First-principles data

[HISS] Ca2Cu3, (10-10) thin film, thickness ~11 Å, Eu replacing the outermost Ca atoms: spin polarisation in the vicinity of the Fermi level = -9.03 %, largest local spin magnetic moment μ_spin = 6.999 μ_B
[mTASK] LaIrAuAl5(010) slab (space group Imm2), t_film = 11.0 Å: density of states within about 0.2 eV of the Fermi energy = 0.304 states/eV per atom
[r²SCAN-L] Ca3Au2Zn2Sb4 (space group P-3m1), neutral Ca vacancy (12-fold site), 44-atom cell: density of states within about 0.4 eV of the Fermi energy = 0.160 states/eV per atom
[HSE] Cd4MnS4Se(100) slab (space group I-4), t_film = 13.8 Å: ⟨d_NN⟩ = 2.450 Å, z_max − z_min of the slab's atomic positions = 13.36 Å, shortest interatomic distance = 2.325 Å
[GGA-PBEsol] Ga3Al2As3PSb (space group C2): average electron effective mass = 0.07 m_e
[HSE] Tl2MnBrCl5 (space group I4mm): net magnetization = 0.33 Bohr magnetons per atom
[GGA-PBEsol] TiAg2Al9 (space group P4/mmm), Au_Ag defect, 1/8 substitution: density of states within about 0.4 eV of the Fermi energy = 0.408 states/eV per atom
[DFT-LDA] GaCl (gallium(I) chloride) (space group C2/m), ultrathin sheet, 4-layer stack: hole effective mass (harmonic mean over directions) = 0.091 m_e
[GGA-PBEsol] CdI2-type zirconium(IV) telluride, Li_Zr defect, 1/9 substitution: density of states within about 0.4 eV of the Fermi energy = 0.374 states/eV per atom
[GGA-PBEsol] TaSi2C3 (space group Cm), Ta_Si^× defect (site 3 of 4), 36-site supercell: density of states within about 0.4 eV of the Fermi energy = 0.330 states/eV per atom
[r²SCAN] Zr3Fe2Rh(101) slab (space group P4/mmm), t_film = 12.0 Å: net magnetization = 0.37 Bohr magnetons per atom
[r²SCAN] Ga3Al5P4As4 (space group P1), Si substituting for Ga (site 3 of 3), 1 in 6: unit cell dimension a = 3.968 Å, unit cell dimension b = 8.725 Å, lattice parameter c = 10.37 Å, average nearest-neighbor distance at the 4-coordinate dopant site = 2.340 Å, ΔV/V (per-atom volumes) = -0.658 %
[GGA-PBEsol] Rb2CuAgZn2S4 (space group C2/m): formation energy from the elements = -0.76 eV atom⁻¹
[r²SCAN] BaCa2LaAg4 (space group R-3m), La_Ca^× defect, 32-site supercell: average outward relaxation of the first-neighbor shell around the defect = -0.005 Å, largest displacement of a host atom = 0.072 Å
[GGA-PBEsol] Co6Al5Ge (space group Cmmm): longitudinal wave velocity of the polycrystalline aggregate = 6.655 km/s, polycrystalline transverse sound velocity = 3.465 km/s, Debye temperature (elastic) = 514.5 K
[HSE] K2HF (space group R-3m), V_H^× defect, 52-site supercell: theoretical largest E_g near the Fermi energy = 3.014 eV, theoretical occupied-unoccupied gap = 1.406 eV, cell spin magnetic moment = 1 μ_B, largest local spin magnetic moment μ_spin = 0.018 μ_B
[TASK] Sb6Se4Te5 (space group C2/m), ultrathin sheet, 2-layer stack: E_vac − E_VBM = 4.68 eV
[HSE] GaIn2N3 (space group Imm2): theoretical band gap E_g = 1.09 eV
[GGA-PBEsol] Ca2Ir5B4 (space group Fmmm), V_Ir^× defect (site 1 of 3), 44-atom supercell, referenced to the pure elements: ΔE_f = 3.14 eV
[SevenNet-0 (machine-learned potential)] VW3Cr2B4 (space group C2), v_B^× defect (site 1 of 3), 30-atom supercell, referenced to the pure elements: ΔE_f = 1.38 eV
[optB88-vdW] Sr2AuN(11-20) slab (space group R3m), t_film = 7.6 Å: E_vac − E_VBM = 1.34 eV
[HSE] PbCd7S8 (space group Amm2), neutral Cd vacancy (site 3 of 4), 32-atom cell, from the pure elements (remark: doubtful: it includes the strain energy of another functional's geometry): ΔE_f = 2.89 eV
[PBEsol+DMFT] Fe2Co2Ni (space group I4mm), (110) surface, 3.5 Å film: largest local d moment surviving at long times in the paramagnet = 2.783 μ_B, max. instantaneous d moment = 2.906 μ_B
[HSE] CuAu5Sn4(110) slab (space group I4), t_film = 11.8 Å (remark: doubtful: it includes the strain energy of another functional's geometry): γ_surf = 0.48 J/m²